DFT results

DFT (PBEsol) predicts that CsCu$_4$SeS$_2$ (No. 123) has a phonon-limited resistivity at 300 K of 67.3 μΩ cm. r2SCAN meta-GGA predicts that LaRhZn$_2$Al$_2$ (No. 65) has a phonon-limited resistivity at 300 K of 24.0 μΩ cm.